{"compound": "bare Re(0001)", "system": "recoil ejection of Re from the surface, kick along the outward normal to the Re atom, which has 9 Re-Re bonds to the surface and is outermost, 0.79 nm² cell at 0 K, one trajectory after a recoil of 11.34 eV", "method": "r2SCAN molecular dynamics", "kinetic energy of the rhenium atom's motion normal to the surface at 15.95 fs into the trajectory [eV]": 10.07, "kinetic energy of the rhenium atom's motion normal to the surface at 33.37 fs into the trajectory [eV]": 8.24, "kinetic energy of the rhenium atom's motion normal to the surface at 49.44 fs into the trajectory [eV]": 6.58, "kinetic energy of the rhenium atom's motion normal to the surface at 71.63 fs into the trajectory [eV]": 4.66, "kinetic energy of the rhenium atom's motion normal to the surface at 98.39 fs into the trajectory [eV]": 3.07, "kinetic energy of the rhenium atom's motion normal to the surface at 125.72 fs into the trajectory [eV]": 2.05}